First-principles data

r2SCAN with HSE06 band edges gives Pr on the Ba site in BaSiP₂O₈ (C2/m) (remark: 4f levels left out) a charge-state transition level (0/+) referenced to the VBM of 5.47 eV, a charge-state transition level (0/+) under the CBM of 1.92 eV, a charge-state transition level (-/0) referenced to the VBM of 6.27 eV, a charge-state transition level (-/0) under the CBM of 1.13 eV, a charge-state transition level (2-/-) referenced to the VBM of 6.61 eV and a charge-state transition level (2-/-) under the CBM of 0.79 eV.

hybrid DFT (HSE06) predicts that a vacant Ge site in stannite CdAg₂GeSe₄ (I-42m) has a charge-state transition level (+/2+) referenced to the VBM of 0.43 eV and a charge-state transition level (+/2+) under the CBM of 0.44 eV.

DFT (r2SCAN) predicts that SrLaAuSi3 (Fmmm) has an electric field gradient Vzz at Au of 20.0 ×10²¹ V/m², a ηQ(Au) of 0.13, a size of the Au NMR quadrupolar coupling CQ of 264 MHz and a highest Au NQR frequency of 132 MHz.

r2SCAN+rVV10 predicts that the Cmc2₁ MoP₂(010)/Pbcn W₂C(010) interface has a work of separation of 3.09 J m-2, a shortest nearest-neighbor distance across the interface of 2.33 angstrom and a contact potential difference Φ(MoP₂) − Φ(W₂C) of 0.48 eV.

r2SCAN+rVV10 with HSE06 band edges predicts that Cr on the Ba site in hexagonal antiperovskite Ba₃SbN (P6₃/mmc) (at the chemical potential limit most favorable to the defect) (remark: further charges may be stable) has a defect formation enthalpy with the Fermi energy at midgap of 1.92 eV.

r2SCAN+SOC predicts that beta-K₂Te₂ (P6₃/mmc) (remark: The undoped crystal's own electrons and holes change the coefficient by 10 μV/K or more up to 10¹⁹ per cm³ at 900 K, and the second set's often at heavier doping and lower temperature too. Those values hang on the gap, and on giving electrons and holes the same relaxation time. r2SCAN usually makes a gap too narrow. HSE06 gives these bands a gap of 1.19 eV) has an intrinsic c-axis thermopower at 600 K of -299 μV K⁻¹ and an intrinsic c-axis thermopower at 900 K of -235 μV K⁻¹.

r2SCAN+SOC predicts that MoCrGaC (P-6m2) has an orbital moment of Cr for c-axis magnetisation of -0.002 μB and an orbital moment μL of Cr for spins parallel to the a axis of 0.003 μB.

r2SCAN with HSE06 band edges gives F on the O site in ZnBa₃ON₂ (P4/mmm) (at the chemical potential limit most favorable to the defect) (remark: further charges may be stable) a defect formation enthalpy with the Fermi energy at midgap of -0.25 eV.

hybrid DFT (HSE06) predicts that TiCe₃Na₃S₈ (R-3m) has a theoretical energy band gap of 2.14 eV.

DFT (r2SCAN) predicts that Co₂Zr₂La (I4/mmm) (remark: The state that began with all its spins parallel has lost its moments, and lies 2.3 meV per spin above this order in r2SCAN, which is far less than parallel spins do in the model. So its spins don't follow the model, and none of these values can be relied on) has a mean spins by Hirshfeld partitioning (Co) of 0.56 μB.

DFT (r2SCAN) predicts that the 197Au Mössbauer spectrum of Sr3Pd7Au2 (R-3m) has a nuclear quadrupole splitting of Au of -2.69 mm/s, an electric field gradient Vzz at Au of -25.4 ×10²¹ V/m² and a ηQ(Au) of 0.00.

DFT (r2SCAN) predicts that CoAu2Sn4 (C2/m) has a size of the Au NMR quadrupolar coupling CQ of 257 MHz and a highest Au NQR frequency of 131 MHz.

r2SCAN with HSE06 band edges gives vanadium on the Zr site in Zr₃Ca₂O₈ (C2/m) (site multiplicity 4, Wyckoff letter h, frac. coords 0 0.26 0.5) a charge-state transition level (0/+) referenced to the VBM of 2.88 eV, a charge-state transition level (0/+) under the CBM of 2.51 eV, a charge-state transition level (-/0) referenced to the VBM of 3.70 eV, a charge-state transition level (-/0) under the CBM of 1.70 eV, a charge-state transition level (2-/-) referenced to the VBM of 4.67 eV and a charge-state transition level (2-/-) under the CBM of 0.73 eV.

r2SCAN+SOC predicts that Pt₂Ni₃Fe₃ (Pmmm) has a magnetocrystalline anisotropy constant of 2.98 MJ/m³, a magnetocrystalline anisotropy (MCA) of 0.31 meV per magnetic atom, an anisotropy field of 5.2 T, a dimensionless magnetic hardness (κ) of 1.35 and a theoretical (BH)_max of 410 kJ/m³.

r2SCAN with HSE06 band edges gives Nb on the Ga site in GaInZnO₄ (R3m) (at the chemical potential limit most favorable to the defect) (remark: further charges may be stable) a defect formation enthalpy with the Fermi energy at midgap of -1.24 eV.

DFT (r2SCAN) predicts that CuMg4O5 (I4/mmm) has a TC of 199 K.